monoclinic (H₃O)UVO₆ [P2₁/c] | r²SCAN | high-frequency relative permittivity: 3.92
tetragonal K₂Na₃LiSb₂ [P4̄m2] | r²SCAN | magnetic moment per atom: 0.0 μB/atom
monoclinic Ba₃Al₂Te₆ [C2/c] | HSE06 | calculated Eg: 2.5 eV
tetragonal RbLi₂AsS₄ [I4̄2m] | DD-r²SCANH with spin-orbit coupling | lowest direct band-to-band transition energy minus band gap in DD-r2SCANH: 0.01 eV
rhombohedral LiPt₂Be [R3̄m] | r²SCAN | E_f: -0.7 eV atom⁻¹
trigonal TlLaGeCl₆ [P3] | r²SCAN+rVV10 | E_f: -1.9 eV atom⁻¹
tetragonal NaBa₂Tl₉ [P4/mmm], wavelength: 633, thickness: 10 | PBEsol | CIE 1976 colour parameter b*: 5 | CIELAB chroma: 5 | flat-surface solar absorptance: 21 % | visible light transmittance of a film 10 nm thick: 31 % | width of the spectral range with hyperbolic behavior: 0.00 eV | difference in reflectivity between polarization directions at a wavelength of 633 nm: 4 points
cubic Li₂PdSb [F4̄3m] | r²SCAN | electrical resistivity of a square nanowire 8 nm wide at 300 K (r2SCAN): 26.5 μΩ cm